Simulation summary

Compound  Symmetry  Functional  Unscreened intraband plasma energy [eV]  Minimum unscreened plasma energy over polarizations [eV]  Lowest plasmon excitation energy [eV]  Quasi-static Q_LSPR (−ε1/ε2) at 633 nm  Total solar absorptance of an opaque surface [%]  Daylight transmission at 10 nm thickness [%]
MnCo₂Al₄  R3̄m  DFT-r2SCAN  4.11  1.32  18.07  0.10  47  34